Task: estimate the rev-vdW-DF2//r²SCAN+rVV10 result for the reaction O-AlMe2* + MeNH2 → O-AlMe(NHMe)* + CH4 (co-reactant's ligand exchange; following O-H* + AlMe3 → O-AlMe2* + CH4; the grafted Al is bonded to one O and one OH of the surface) on α-cristobalite SiO2(101) slab with 4.9 single Si–OH groups per square nanometer of surface (1.63 nm² supercell) (remark: not checked against measurements; includes a rearrangement of the surface).
Answer: reactant adsorption energy (negative if bound) -1.14 eV

Task: estimate the r²SCAN+rVV10 result for a Pca2_1 HfO2 (111) slab in vacuum (10 cation layers) (polarization along c, 1 OH⁻ adsorbed on the positive surface and 1 H⁺ on the negative surface per 45 Å² cell) (remark: not checked against measurements).
Answer: avg. O bond length (O CN = 2, negative polar face) 2.00 Å, average Bader charge of 2-fold cation-coordinated oxygen at the negatively polarized surface -1.28 e, avg. O bond length (O CN = 3, negative polar face) 2.14 Å, average Bader charge of 3-fold cation-coordinated oxygen at the negatively polarized surface -1.33 e, avg. O bond length (O CN = 4, negative polar face) 2.17 Å and average Bader charge of 4-fold cation-coordinated oxygen at the negatively polarized surface -1.33 e

Q: What does RPBE//rev-vdW-DF2 give for dissociation of H from adsorbed BHOC(CF3)(CHC(CF3)(O)), leaving BOC(CF3)(CHC(CF3)(O))* with H* also adsorbed, at Rh(100)?
A: The Ea from the adsorbed reactant is 0.30 eV.

Q: What does r²SCAN+rVV10 give for the etch step (*Ge)(*GeH)2Ge• + CF3I(g) → (*Ge)(*GeH)2GeI + CF3(g) (the dangling bond taking I from CF3I) on H-Ge(110) surface with each top Ge atom singly terminated (1.36 nm² surface cell) (remark: this method missed its lab check on barriers; no saddle was found; semilocal DFT tends to lower or remove radicals' barriers; the barrier from the intact adsorbed state is unknown)?
A: The forward barrier from the starting geometry of the path is 0.00 eV and the overall activation energy (maximum energy rise from any state to any later state, desorption included) is 0.17 eV.

Task: estimate the HSE06 hybrid DFT result for a vacancy–hydrogen defect pair (V_B–H_i) in cubic BN (charge -1, spin 1/2, about Cs symmetry, nucleus: B with 4 N at 1.52 to 1.58 Å, 1.52 Å from the atom with the most spin) (remark: in a test radical the isotropic part was over 25% off the all-electron value).
Answer: isotropic component of the boron-11 hyperfine interaction -19.3 MHz and ¹¹B anisotropic hyperfine constant b (A∥ = a + 2b) 2.64 MHz

Q: What does HSE06 hybrid DFT give for Cl on O's site next to interstitial O in monoclinic ZrO2 (P21/c) (charge -2, spin 1/2, on the O site with 3 Zr at a mean 2.09 Å, about C1 symmetry, nucleus: O with 4 Zr at 2.13 to 2.23 Å, 2.16 Å from the atom with the most spin)?
A: The ¹⁷O A-tensor eigenvalue of smallest magnitude is 3.40 MHz, the ¹⁷O A-tensor eigenvalue of intermediate magnitude is -4.75 MHz, the ¹⁷O principal hyperfine coupling constant (largest in magnitude) is 5.12 MHz and the core-polarization contribution to the ¹⁷O isotropic hyperfine coupling constant is 0.61 MHz.

Q: What does HSE06 on r²SCAN geometries give for a Zn atom (bonded to 3 O; to 4 O without the defect; 1.77 Å from the defect) at an O vacancy (charge 0; the missing O was bonded to 4 Zn; nearest metals Zn at 1.6 Å, Zn at 1.8 Å, Zn at 1.8 Å, Zn at 2.9 Å and Zn at 3.1 Å) in amorphous In-Ga-Zn-O (In:Ga:Zn = 1:3:6) (remark: such values missed their lab check; a learned potential made the glass)?
A: The ⁶⁷Zn C_Q is 23.1 MHz.

Task: estimate the DFT (PBEsol) result for the band of the wag of NH2 bonded to Hf and Si (mixed with the twist of NH2 bonded to Hf and Si; the higher in wavenumber of 2 such; one mode per cell) at the reacting site before the step N-HfCl(NH2)2* + NH3 → N-Hf(NH2)3* + HCl (earlier: HfCl4 binds at N-H and loses Cl as HCl, then NH3 replaces the grafted group's Cl with NH2, releasing HCl (twice)) on β-Si3N4(0001) with NH2 and NH coverages of 6.0 and 6.0 nm⁻² (cell area 1.5 nm²) (remark: not checked against measurements; rough, from few k-points).
Answer: IR intensity per cell summed over both in-plane directions 320 km/mol

Task: estimate the CCSD(T) with measured sublimation enthalpies result for the reaction Ni(Me-amd)2(g) + 15/2 O2(g) → Ni(s) + 4 CO2(g) + 4 HCN(g) + 7 H2O(g) (Me-amd: N,N'-dimethylacetamidinate).
Answer: 298 K reaction enthalpy -29.60 eV

Q: What does DLPNO-CCSD(T)/CBS//B3LYP-D4 plus ωB97M-V/SMD solvation with no outer waters give for the aqueous equilibrium [Pt(C3H2O4)(H2O)2] + C3H2O4²⁻ ⇌ [Pt(C3H2O4)2]²⁻ + 2 H2O (ligand, in any protonation state: malonate) (remark: the same calculation in ωB97M-V/SMD missed its lab check; the method's mean absolute error on like measurements is 9.5 log units; a structure keeps a stray imaginary mode)?
A: The base-10 logarithm of the binding constant K at 25 °C is 18.3.

Q: What does r²SCAN+rVV10 give for Ti-doped polar orthorhombic ZrO2 (Pca2₁) with Ti on 12.5% of cation sites (lattice-matched to the polar phase's (001) plane under 0% biaxial strain, own minimum-energy orientation, cation disorder from a single Zr28Ti4O64 SQS)?
A: The ECN(Ti) is 5.8, the average bond length lav of Ti is 2.000 Å, the ECN(Zr) is 6.7, the average bond length lav of Zr is 2.139 Å, the ECN(O) is 3.3 and the average bond length lav of O is 2.117 Å.

Q: What does r²SCAN+rVV10 give for (001)-oriented polar orthorhombic Hf0.5Zr0.5O2 (space group Pca2_1) between short-circuited titanium-terminated TiN(111) electrodes (8 cation planes thick, ordered alloy, rock-salt TiN strained to fit the film, single domain, polarization counted from cubic fluorite, with Ge in place of all the outermost cations at its top interface, polarized toward the top interface, planes counted from the interface that the polarization points away from) (remark: not checked against measurements; an interface reacted)?
A: The average atoms-in-molecules (AIM) charge per cation in cation layer 7 is 2.66 e and the average atoms-in-molecules (AIM) charge per cation in cation layer 8 is 0.85 e.

Task: estimate the r²SCAN ΔSCF on r²SCAN+rVV10 geometries result for a C atom (in C2H6N; bonded to 3 H and N; C-N 1.46 Å) of reacted W(NtBu)2(NMe2)2 (split into C10H24N3W (on Al and N) and C2H6N (on Al)) on bare (10-10) face of AlN (at a coverage of 0.59/nm²) (remark: not checked against measurements; other products may be lower).
Answer: C 1s CLS vs. C bonded to 3 H and N in the free W(NtBu)2(NMe2)2 molecule -1.05 eV, initial-state part of the C 1s shift (relative to C bonded to 3 H and N in gaseous W(NtBu)2(NMe2)2) -0.04 eV and final-state (screening) part of the C 1s shift (relative to C bonded to 3 H and N in gaseous W(NtBu)2(NMe2)2) -1.01 eV

Task: estimate the DFT (PBEsol) result for the band of the antisymmetric W-F stretch of F bonded to W (one mode per cell) at the reacting site after the step WF6 → WF5* + F* on Ru(0001), with a quarter layer of O in hcp hollows (2×2) (cell area 1.0 nm²) (remark: such values missed their lab check in r2SCAN+rVV10; the product may have lower forms).
Answer: wave number (harmonic) 693 1/cm

Task: estimate the r²SCAN ΔSCF on r²SCAN+rVV10 geometries result for an O atom (bonded to H and C; donating an H bond to O) of intact adsorbed acetylacetone (enol) on bare zinc-blende ZnS(110) (at a coverage of 0.82/nm²) (remark: not checked against measurements).
Answer: O 1s core-level shift (CLS) vs. O bonded to H and C in gas-phase Hacac 0.56 eV, initial-state part of the O 1s shift (relative to O bonded to H and C in gaseous Hacac) 2.10 eV and final-state (screening) part of the O 1s shift (relative to O bonded to H and C in gaseous Hacac) -1.54 eV

Q: What does r2SCAN meta-GGA give for Co diffusion along the Σ27 (115)[1-10] symmetric tilt grain boundary in fcc Cu (remark: this method missed its lab check; may depend on the cell's width)?
A: The activation energy for migration of the Co interstitial or interstitialcy along [55-2] is 0.83 eV.